Computed values

clean (0001) facet of Ru, reaction Ru(tmm)(CO)3 → Ru(tmm)(CO)2* + CO* (Ru(tmm)(CO)3 = tricarbonyl(trimethylenemethane)ruthenium) at a full inhibitor layer of C6H6 (bound by C6H6 → C6H6*; 2.5 per nm²), less one molecule per cell,, 1.57 nm² cell / r2SCAN+rVV10 / q_Bader of the reacting C atom at the transition state 0.43 e